Calculated properties

| Compound | Space group | Method | Lowest Γ-point phonon frequency excluding acoustic modes (imaginary reported as negative) [cm-1] |
|---|---|---|---|
| AgAlSnS4 | I-4, No. 82 | DFT-LDA | 63.71 |
| Ti3Co2Cu3 | P-62m | r2SCAN meta-GGA | 114.3 |